Computed values

rhombohedral As2FeGaO6 (No. 146) by revPBE (remark: doubtful: it includes the strain energy of another functional's geometry) → energy of formation -1.11 eV/atom
trigonal scandium monoselenide (No. 164) by LDA (remark: doubtful: it includes the strain energy of another functional's geometry) → energy of formation -1.55 eV/atom
trigonal Ti2Mo2S7Se (No. 156) by PBE+D3(BJ) → energy of formation -1.09 eV/atom
tetragonal ZrHfLaKO6 (No. 82) by PBE → energy of formation -3.25 eV/atom
tetragonal Pb2Ba3 (No. 96) by LDA → energy of formation -0.66 eV/atom
hexagonal ReNbS2Se2 (No. 187) by rSCAN (remark: doubtful: it includes the strain energy of another functional's geometry) → energy of formation -0.67 eV/atom
tetragonal FeMn2CSn (No. 123) by revTPSS → energy of formation -0.10 eV/atom
CsPbBr2I (Amm2) by PBEsol → energy of formation -1.32 eV/atom
Pd2NiAg2Cu7 (Pmm2) by PBE (remark: doubtful: it includes the strain energy of another functional's geometry) → energy of formation 0.05 eV/atom
rhombohedral ZnMg3Se4 (No. 166) by PET-OMat-S (machine-learned potential) → energy of formation -1.02 eV/atom
cubic chromium disilicide (No. 225) by AM05 (remark: doubtful: it includes the strain energy of another functional's geometry) → energy of formation 0.15 eV/atom; vs experiment: CrSi2 (P6222): formation enthalpy -77.3 kJ/mol, or -0.267 eV/atom (298 K)
AlZr3C2 MAX phase by MACE-MPA-0 (machine-learned potential) → energy of formation -0.76 eV/atom
trigonal TlKI2 (No. 164) by LDA → energy of formation -1.25 eV/atom
rhombohedral GaPbAg4La2 (No. 166) by r²SCAN+rVV10 (remark: doubtful: it includes the strain energy of another functional's geometry) → energy of formation -0.32 eV/atom
PbSiCSn (R3m) by PBE+rVV10L (remark: doubtful: it includes the strain energy of another functional's geometry) → energy of formation 0.19 eV/atom
trigonal Ge3C2S2 (No. 143) by LAK (remark: doubtful: it includes the strain energy of another functional's geometry) → energy of formation 0.39 eV/atom
monoclinic GaCuCl4 (No. 10) by optB88-vdW (remark: doubtful: it includes the strain energy of another functional's geometry) → energy of formation -1.00 eV/atom
cubic AlTa6Si (No. 200) by r2SCAN (remark: doubtful: it includes the strain energy of another functional's geometry) → energy of formation -0.21 eV/atom
orthorhombic Ga8CoTm3Ge2 (No. 47) by PBE → energy of formation -0.39 eV/atom
tetragonal ScSbO4 (No. 141) by LDA → energy of formation -2.25 eV/atom
LiCuIn2 (F-43m) by PET-MAD-S 1.6 (machine-learned potential) → energy of formation -0.04 eV/atom
IrPt (R-3m) by revTPSS → energy of formation 0.08 eV/atom
monoclinic Ni3IrGeSi3 (No. 6) by PBEsol → energy of formation -0.56 eV/atom
monoclinic SnGe2SeTe2 (No. 8) by SevenNet-0 (machine-learned potential) → energy of formation -0.22 eV/atom
tetragonal ZrHfSi2O8 (No. 119) by PBE (remark: doubtful: it includes the strain energy of another functional's geometry) → energy of formation -3.17 eV/atom
H12CuPbN2O6 (P-1) by r²SCAN+D3(BJ) → energy of formation -0.80 eV/atom
ZrTi3Si4 (Pmmm) by LAK (remark: doubtful: it includes the strain energy of another functional's geometry) → energy of formation -0.39 eV/atom
trigonal V2Tl3ScO8 (No. 164) by PBE+U → energy of formation -2.16 eV/atom
tetragonal Pb2GeSiO8 (No. 82) by PBEsol → energy of formation -1.54 eV/atom
hexagonal ReV2WS8 (No. 187) by PBE+rVV10L (remark: doubtful: it includes the strain energy of another functional's geometry) → energy of formation -0.79 eV/atom
LaLi2 (P6/mmm) by PBEsol → energy of formation 0.13 eV/atom
trigonal VSnSeTe3 (No. 156) by LDA (remark: doubtful: it includes the strain energy of another functional's geometry) → energy of formation -0.12 eV/atom